Simulation summary

formula	space group	case	functional	result
MnFe₂Si	P4/mmm	-	PET-OMat-S (machine-learned potential)	E_form -0.28 eV atom⁻¹
MgYCuAsP	P3m1	1/1 SL	PET-OMAD-S (machine-learned potential)	bulk modulus K 84 GPa
GdYIn₂Al₄	P4/mmm	1/1 SL	PET-OMat-S (machine-learned potential)	elastic stiffness c44 44.82 GPa; ν_VRH 0.228; polycrystalline longitudinal sound velocity 4.621 km s⁻¹; transverse sound velocity v_t of the polycrystalline aggregate 2.744 km s⁻¹; Debye temperature from elastic wave velocities 325.6 K
AuB₂	P6/mmm	-	AM05	E_form 0.66 eV atom⁻¹